- MgSc$_3$Ag$_2$ in P4/mmm: r2SCAN average volume per atom 21.1 Å3/atom
- ordered Mg$_{0.4}$Cd$_{0.6}$Se in R-3m, +5.4% shear strain between [1-100] and [11-20]: PET-OMAD-S (machine-learned potential) lowest optical phonon frequency at Γ (imaginary shown as negative) 38.79 cm⁻¹
- Ti$_4$GaSiC$_2$ in P-6m2: HSE06 calculated band gap 0.00 eV
- SrAuIn$_2$Ge in I4mm: PBEsol average volume per atom 24.1 Å3/atom
- Li$_2$AlRhO$_4$ in P2/m: HSE06 formation energy from the elements -2.12 eV per atom
- TiNiIrSn in I-4m2, on the lattice of TiIrRhSn: r2SCAN (remark: doubtful: differences from other cells or methods may come from unequal k-meshes, smearings or other settings; without LO-TO splitting) top zone-centre optical mode 251 cm⁻¹
- SrCdAg$_5$ in I-4m2: PBEsol formation energy from the elements -0.17 eV per atom
- BaAgCu in P-6m2: PBEsol mean density of states in a window of roughly ±0.2 eV centred on E$_F$ 0.450 states/eV per atom, avg. Fermi velocity v$_F$ 5.233 10⁵ m/s, intraband plasma frequency ω$_p$ (isotropic average) 4.091 eV, intraband plasma energy for polarisation parallel to the basal plane 4.381 eV, ω$_p$ ∥ c 3.440 eV, (ρλ)_avg over directions 20.20 10⁻¹⁶ Ω m²